{"compound": "bare θ-TaN(0001), ending in Ta", "system": "surface Ta atom (bonded to 3 N and H, and to C and Si of the adsorbate; level with the adsorbate-free surface's top heavy atom; one of 2 alike) beside reacted SiMe3Cl (split into C2H6Si (on Ta), CH3 (on Ta) and Cl (on Ta)), surface concentration Γ = 1.12 nm⁻²", "method": "r2SCAN ΔSCF on r2SCAN+rVV10 geometries", "remark": "its lab check passed, but had no case like this; the surface is metastable, as it has a lower form; other products may be lower", "Ta 4f7/2 relative binding energy (substrate line set to zero) [eV]": -0.79, "initial-state part of BE(Ta 4f7/2) − BE(substrate Ta 4f7/2) [eV]": -0.39, "final-state contribution to the Ta 4f7/2 core-level shift relative to the substrate peak [eV]": -0.40}